DFT results

* (010)-oriented FePdSb4 surface [P2_1/c, no. 14], 12.7 Å film: DFT-r2SCAN work function 4.33 eV
* (100)-oriented RuO2 surface [P4_2/mnm, no. 136], 4.5 Å film: DFT-PBEsol D(E) averaged from about 0.2 eV below to about 0.2 eV above EF 0.934 states/eV per atom
* VPd2NiGe2 [P-4m2], (001) surface, 13.3 Å film: DFT-r2SCAN magnetic moment 0.45 μB per atom
* (110)-oriented Ir5ZnAl4 surface [P4/mmm, no. 123], 8.4 Å film: DFT-HSE06 calculated band gap 0.00 eV
* Co2Al5 [P6_3/mmc, no. 194], point defect Ga_Co (12-fold site), 1 in 8: AM05 (remark: doubtful: it includes the strain energy of another functional's geometry) ΔE_sub 2.49 eV
* (100)-oriented stannite Cu2HgGeTe4 surface [I-42m, no. 121], 12.3 Å film: HSEsol+SOC CBM depth below vacuum 4.63 eV
* TaPtZn2 [P4mm], (110) surface, 6.0 Å film: DFT-PBEsol surface energy γ 1.94 J/m2
* TaVW4Mo2 [P-4m2, no. 115], point defect Zr_Ta, 1 in 4: DFT-r2SCAN a 4.469 Å, unit cell dimension c 6.326 Å, mean distance between the dopant and its 8 nearest neighbours 2.778 Å, per-atom volume change ΔV/V0 0.518 %
* AgBiSnS4 [Imma, no. 74], point defect Ti_Sn, 1 in 4: evGW@r²SCAN calculated largest Eg near the Fermi energy 0.709 eV, calculated HOMO-LUMO gap 0.709 eV
* Sc2NiIn2Sn4 [Cmmm, no. 65]: DFT-r2SCAN cell volume per atom 22.2 Å^3/atom
* GaAl6N3P4 [R3m], neutral P-on-N antisite (next to 3 Al and 1 Ga), 42-atom cell, from the pure elements: SCAN+rVV10 (remark: doubtful: it includes the strain energy of another functional's geometry) energy of formation -0.12 eV
* KGeVCl6 [P312, no. 149], neutral point defect Cl_i, 27-atom cell: r²SCAN+D3(BJ)-ATM cell spin magnetic moment 5 μB, highest spin moment of any atom 1.681 μB
* CrAlF6 [P-31c]: DD-r²SCANH calculated largest Eg near the Fermi energy 9.507 eV, calculated HOMO-LUMO gap 9.507 eV, highest spin moment of any atom 2.624 μB
* (110)-oriented ordered Zr0.5Ti0.5Pd surface [P4/mmm, no. 123], 10.8 Å film: DFT-r2SCAN D(E) averaged from about 0.2 eV below to about 0.2 eV above EF 0.953 states/eV per atom
* CdSnO2 [P2_1/m, no. 11]: DFT-r2SCAN shortest interatomic contact 2.043 Å
* RuNiSi [P3m1, no. 156], point defect Zn_Ni (next to 3 Ni, 6 Ru and 5 Si), 1 in 12: DFT-PBEsol D(E) averaged from about 0.4 eV below to about 0.4 eV above EF 0.597 states/eV per atom